r2SCAN gives the tetragonal Sn4PbSe5 (110) surface [I4/mmm] (12.0 Å thick) a surface energy of 0.1 J/m². PBEsol predicts that the monoclinic ordered Al0.25Ga0.75N (010) surface [Cm] (6.3 Å thick) has a surface energy of 2.0 J/m². r2SCAN gives the (010) surface of HfZrNbN3 [Imm2] (4.5 Å film) a surface energy of 1.5 J/m². PBEsol gives the orthorhombic AlGaInSb3 (010) surface [Imm2] (4.4 Å thick) a surface energy of 0.5 J/m². PBE predicts that the orthorhombic PtHfSi (110) surface [Pnma] (10.0 Å thick) (remark: doubtful: it includes the strain energy of another functional's geometry) has a surface energy of 2.1 J/m². PBEsol gives the zinc-blende indium bismuthide (110) surface (9.5 Å thick) a surface energy of 0.3 J/m². PET-OMat-S (machine-learned potential) predicts that the anti-CdI2-type tantalum hemicarbide (10-10) surface (13.4 Å thick) has a surface energy of 3.2 J/m². PBEsol gives the scheelite-type lead(II) molybdate (001) surface (6.0 Å thick) a surface energy of 0.2 J/m². PBEsol gives the orthorhombic PdPtGeSi (100) surface [Pmn2_1] (7.2 Å thick) (remark: doubtful: it includes the strain energy of another functional's geometry) a surface energy of 1.5 J/m². MACE-MPA-0 (machine-learned potential) predicts that the (110) surface of cubic ZnO (zinc(II) oxide) [F-43m] (9.7 Å thick) has a surface energy of 0.9 J/m². MACE-MPA-0 (machine-learned potential) gives the (10-11) surface of Fe2Ni3 [R-3m] (6.4 Å film) a surface energy of 2.4 J/m². PBEsol gives the cubic GaPtLi2 (110) surface [F-43m] (4.2 Å thick) a surface energy of 0.9 J/m².